Relaxed structures from a DFT study of the gas-phase ligand exchange GeH2(CH3)2 + Al(CH3)3 → GeH(CH3)3 + AlH(CH3)2

They can include metastable forms and fragments. Learned potentials proposed many of the starting structures.

The products' complex (1 Al, 5 C, 1 Ge and 17 H atoms, singlet), relaxed in ωB97X-D3(BJ):
24
pbc="F F F"
C -0.416 0.818 -2.733
H 0.459 0.362 -3.218
H -0.23 1.896 -2.612
H -1.287 0.689 -3.395
Ge -0.766 -0.02 -1.01
H -0.453 -1.028 1.895
H 0.571 0.262 -0.216
C -0.971 -1.941 -1.18
H -1.144 -2.398 -0.196
H -0.069 -2.386 -1.625
H -1.828 -2.165 -1.834
Al 0.891 -0.2 1.619
C 0.966 1.648 2.277
H 0.012 2.182 2.131
H 1.176 1.666 3.362
H 1.761 2.238 1.789
C 2.521 -1.223 1.234
H 2.325 -2.08 0.567
H 2.949 -1.638 2.164
H 3.308 -0.607 0.767
C -2.227 0.853 -0.079
H -2.385 0.396 0.908
H -3.15 0.753 -0.67
H -2.013 1.923 0.055
